Sc6As3P2Se in C2/m / r2SCAN meta-GGA / interband ε2 (3 eV) 11 / interband ε2 (5 eV) 8.8
UNi2Si2 in I4/mmm / r2SCAN meta-GGA / nearest neighbours (Ni–Si) 2.30 Å / nearest neighbours (U–Ni) 3.07 Å
Sm (samarium) in Fm-3m / r2SCAN meta-GGA / unscreened plasma energy of free electrons 4.91 eV / lowest plasmon 6.80 eV / plasmonic quality −ε1/ε2 at 633 nm 0.45 / sunlight absorbed by an opaque piece 36 % / daylight through a 10 nm film 26 % / mean interband ε2 from 800 to 2500 nm 35
Ba3Sn9Bi2 in Immm / r2SCAN meta-GGA / electrons per atom (filled shells, Ba 5p) 6.0 / band centre from the Fermi level (filled shells, Ba 5p) -14.35 eV / electrons per atom (filled shells, Sn 5s) 1.6 / band centre from the Fermi level (filled shells, Sn 5s) -7.07 eV / electrons per atom (filled shells, Sn 5p) 2.7 / band centre from the Fermi level (filled shells, Sn 5p) -2.90 eV
Co4Al3Ge in Pmmm / r2SCAN meta-GGA / elastic constant (C44) 99.2 GPa / elastic constant (C55) 138 GPa / elastic constant (C66) 134 GPa
Ba3Ni2Sb4 in C2/m / r2SCAN+rVV10 / mean Bader basin volume (Ba) 30.1 Å³ / mean Bader basin volume (Ni) 18.2 Å³ / mean Bader basin volume (Sb) 39.5 Å³
La3Cu2In7 in R-3m / r2SCAN meta-GGA / plasma frequency 3.35 eV / rms Fermi velocity 4.81 ×10⁵ m/s / resistivity times mean free path 23.7 ×10⁻¹⁶ Ω m² / lowest plasma frequency 3.03 eV / highest plasma frequency 3.49 eV / resistivity times mean free path along best axis 22.3 ×10⁻¹⁶ Ω m²
WMo3Te4Se4 in P3m1 / r2SCAN+rVV10 / elastic constant (C11) 160 GPa / elastic constant (C12) 35.8 GPa / elastic constant (C13) 11.6 GPa / elastic constant (C33) 47.0 GPa / elastic constant (C44) 16.8 GPa / elastic constant (C14) 0.0 GPa
Mn2CuGa4 in I4/mmm / r2SCAN meta-GGA / site moments (Mn) 3.21 μB / site moments (Cu) -0.04 μB / site moments (Ga) -0.09 μB
Lu2Ti2O7 (lutetium titanate) in P21 / r2SCAN meta-GGA / mean Bader charge (Lu) 2.24 e / mean Bader charge (Ti) 2.32 e / mean Bader charge (O) -1.30 e
ScMgPd4In2 in R-3m / r2SCAN meta-GGA (remark: metallic, and in good metals electrons carry most of the heat) / bulk over shear modulus 3.05 / longitudinal sound speed 4.52 km/s / transverse sound speed 2.16 km/s / mean sound speed 2.43 km/s / Debye temperature 281 K / minimum lattice thermal conductivity 0.74 W/(m K)
NaPbCrF6 in P-31c / r2SCAN+U / electron mass (in the ab plane) 3.1 m_e / electron mass (along c) 1.7 m_e